DFT results

- CdMgS3Zn [P3m1]: DFT-PBEsol mean atomic volume 22.1 Å^3/atom
- BaP2Rh2 [I4/mmm]: DFT-PBE mean atomic volume 20.3 Å^3/atom